SrNb4O6 [P4/mmm], r2SCAN structure by LAK + Boltzmann transport with a constant relaxation time (remark: the same calculation in r2SCAN missed its lab check on Hall coefficients for a constant mean free path; the mean Hall coefficient's sign depends on the scattering that is assumed; so anisotropic that a polycrystal's value can lie far from the mean; numerically unsure, as it hardly conducts in one direction) → ordinary weak-field Hall coefficient at 295 K (negative if electron-like) (field along a) -3.12 ×10⁻¹⁰ m³/C, ordinary weak-field Hall coefficient at 295 K (negative if electron-like) (field along c) -2.64 ×10⁻¹⁰ m³/C, ordinary weak-field Hall coefficient at 295 K (negative if electron-like) (averaged over directions) -2.96 ×10⁻¹⁰ m³/C
rock-salt titanium(III) nitride, titanium-vacancy-assisted migration of titanium-site zinc, path: the lowest for long-range travel by GGA-PBEsol (remark: a rival form or path lies close; not checked against measurements) → migration barrier at a hydrostatic volume change of -1.5% 3.820 eV, migration barrier at a hydrostatic volume change of +1.5% 3.454 eV, migration barrier at -2% biaxial strain in the (001) plane in the most favourable orientation 3.889 eV, migration barrier at +2% biaxial strain in the (001) plane in the most favourable orientation 3.184 eV, migration barrier at -1% strain under uniaxial stress along [100] in the most favourable orientation 3.685 eV, migration barrier at +1% strain under uniaxial stress along [100] in the most favourable orientation 3.538 eV
amorphous InGaZnO₄ (a-InGaZnO₄), Ga atom (bonded to 5 O; to 4 O without the defect; 2.56 Å from the defect) at an O vacancy holding two H (charge +2; as one H on metal and a hydroxyl; the missing O was bonded to 1 In and 2 Ga; nearest metals Ga at 1.9 Å, Ga at 2.1 Å, In at 2.3 Å, Zn at 2.9 Å and Zn at 3.1 Å) by HSE06 on r2SCAN geometries (remark: such values missed their lab check; a learned potential made the glass; includes a lasting rearrangement of the glass) → quadrupole coupling C_Q of ⁷¹Ga -29.9 MHz
7.6×10²⁰ cm⁻³ As-doped SiC (polytype 3C, F-43m, C-site dopant fraction 1.56%), periodic dopants in the neutral charge state, lattice vectors of the r2SCAN-relaxed undoped host, spin-orbit effects omitted by LAK on r2SCAN geometries (remark: not checked against measurements) → number of free electrons per dopant 1